Simulation summary

When an interstitial N atom (N_i) in Nb14S5 (Pnma) is calculated with GGA-PBEsol, the binding energy of an extra nitrogen atom to the host lattice is 2.42 eV, the excess volume of the cell with one added N atom over the pristine cell is 4.8 Å^3 and the M_tot(host cell + one N atom) − M_tot(host cell) is 0.00 μB. When interstitial N in Lu3Cu3Ga8 (Immm) is calculated with r²SCAN, the binding energy of an extra nitrogen atom to the host lattice is 0.35 eV, the excess volume of the cell with one added N atom over the pristine cell is 9.3 Å^3 and the M_tot(host cell + one N atom) − M_tot(host cell) is 0.00 μB. When an interstitial N atom (N_i) in V4C3 (Cmmm) is calculated with revTPSS, the binding energy of an extra nitrogen atom to the host lattice is 1.94 eV, the excess volume of the cell with one added N atom over the pristine cell is 2.5 Å^3 and the M_tot(host cell + one N atom) − M_tot(host cell) is 0.00 μB. When an interstitial N atom (N_i) in LaNi4Si (Cmmm) is calculated with r²SCAN, the binding energy of an extra nitrogen atom to the host lattice is -0.51 eV, the excess volume of the cell with one added N atom over the pristine cell is 10.7 Å^3 and the M_tot(host cell + one N atom) − M_tot(host cell) is 0.00 μB. When an interstitial N atom (N_i) in ZrSi2-type HfSi2 is calculated with r²SCAN, the binding energy of an extra nitrogen atom to the host lattice is -1.04 eV, the excess volume of the cell with one added N atom over the pristine cell is 10.8 Å^3 and the M_tot(host cell + one N atom) − M_tot(host cell) is 0.00 μB. When interstitial N in Ta3Al2C (P4132) is calculated with r²SCAN, the binding energy of an extra nitrogen atom to the host lattice is -0.59 eV, the excess volume of the cell with one added N atom over the pristine cell is 6.9 Å^3 and the M_tot(host cell + one N atom) − M_tot(host cell) is 0.00 μB. When an interstitial N atom (N_i) in Zr6P2O (C2/m) is calculated with r²SCAN, the binding energy of an extra nitrogen atom to the host lattice is 4.28 eV, the excess volume of the cell with one added N atom over the pristine cell is 0.7 Å^3 and the M_tot(host cell + one N atom) − M_tot(host cell) is 0.00 μB. We ran r²SCAN on an interstitial N atom (N_i) in thortveitite-type Sc2Ge2O7 (remark: with the framework broken) and found that its binding energy of an extra nitrogen atom to the host lattice is -3.76 eV.